DFT results

[r2SCAN] tetragonal Zr₂SrBaO₆ (P4/mmm, #123): ρ = 5.74 g/cc, energy relative to competing phases = 25 meV per atom, energy of cohesion = 6.79 eV/atom
[PBE] orthorhombic ruthenium tetraphosphide (C222₁, #20): computed bandgap energy = 0.72 eV; vs lab value: RuP4 (r, CdP4 type, P21/c): band gap 0.38 eV (powder, 300 to 500 K, thermal gap, twice the resistivity activation energy, resistivity vs temperature)
[r2SCAN+rVV10] triclinic TiScCl₆ (P1̄, #2), spin polarization neglected: average volume per atom = 25.2 Å^3/atom
[PBE] cubic InY₃B (Pm3̄m, #221): computed bandgap energy = 0.00 eV
[HSE06] cubic CrLiS (F4̄3m, #216): magnetization M = 0.00 μB/atom
[PBE] trigonal Mn₂NaF₆ (P3̄1c, #163): ρ = 3.58 g/cc, energy relative to competing phases = 29 meV per atom, energy of cohesion = 4.25 eV/atom, electronic density of states at the Fermi level N(EF) = 0.21 per eV per atom
[HSE06] CsNaCd2I6 (C2): average volume per atom = 52.6 Å^3/atom
[PBE] orthorhombic PtTa₃CeB₄ (Imm2, #44): magnetization M = 0.00 μB/atom